Calculated properties

- Al2Ge2O7 [P-1]: DD-r2SCANH with spin-orbit coupling calculated bandgap energy 6.91 eV
- Ga3AlAs4 [#156]: r2SCAN+rVV10 calculated bandgap energy 1.13 eV; vs measured: Ga0.75Al0.25As (alloy, F-43m): band gap = 1.81 eV (film, 300 K, direct, reflectivity)